First-principles data

Compound, Space group, Case, Functional, Remark, Result
monoclinic HfO2, P2_1/c, "defect pair of a N-for-O substitution and a Li interstitial defect (N(O)–Li(i)), charge +1, spin 1/2, on the O site with 3 Hf at a mean 2.08 Å, about C1 symmetry, nucleus: O with 3 Hf at 2.05 to 2.14 Å, 2.81 Å from the atom with the most spin", r2SCAN on HSE06 geometries, this charge is never the stable one; in a test radical the isotropic part was over 25% off the all-electron value, isotropic ¹⁷O hyperfine coupling a -11.1 MHz; axial ¹⁷O hyperfine coupling b (A∥ = a + 2b) -6.33 MHz
corundum (Al2O3), -, "Ag-for-Al substitution (Ag(Al)), charge +1, spin 1/2, about C1 symmetry, nucleus: O with 3 Al at 1.87 to 1.99 Å and 1 Ag at 1.97 Å, 1.97 Å from the atom with the most spin, mean of 2 alike", r2SCAN on HSE06 geometries, in a test radical the isotropic part was over 25% off the all-electron value, isotropic ¹⁷O hyperfine coupling a -18.4 MHz; axial ¹⁷O hyperfine coupling b (A∥ = a + 2b) -8.30 MHz
α-quartz SiO2, P3221, "N on O's site next to interstitial Na, charge +1, spin 1/2, about C1 symmetry, nucleus: O with 2 Si at 1.61 Å, 2.67 Å from the atom with the most spin", PBEsol on HSE06 geometries, -, isotropic ¹⁷O hyperfine coupling a -10.3 MHz; axial ¹⁷O hyperfine coupling b (A∥ = a + 2b) -6.99 MHz; quadrupole coupling eQVzz/h of ¹⁷O -4.85 MHz; net spin on the atom (in its Voronoi cell) 0.041 electrons
HfZrO4, Pc, "S-for-O substitution (S(O)), polar orthorhombic phase, Hf and Zr in alternate (001) planes, charge +1, spin 1/2, on the O site with 2 Hf and 1 Zr at a mean 2.11 Å, about C1 symmetry, nucleus: O with 2 Zr at 2.14 to 2.28 Å and 2 Hf at 2.15 to 2.30 Å, 2.75 Å from the atom with the most spin", r2SCAN on HSE06 geometries, this charge is never the stable one; in a test radical the isotropic part was over 25% off the all-electron value, isotropic ¹⁷O hyperfine coupling a -18.5 MHz; axial ¹⁷O hyperfine coupling b (A∥ = a + 2b) -9.85 MHz
baddeleyite (ZrO2), -, "Os-for-Zr substitution (Os(Zr)), charge +2, spin 1, about C1 symmetry, nucleus: O with 1 Os at 1.98 Å and 2 Zr at 2.13 Å, 1.98 Å from the atom with the most spin", HSE06, -, isotropic ¹⁷O hyperfine coupling a -4.35 MHz; axial ¹⁷O hyperfine coupling b (A∥ = a + 2b) -3.85 MHz; quadrupole coupling eQVzz/h of ¹⁷O -5.73 MHz; field-gradient asymmetry η 0.30; net spin on the atom (in its Voronoi cell) 0.052 electrons; net s spin on the atom (in its PAW sphere) 0.001 electrons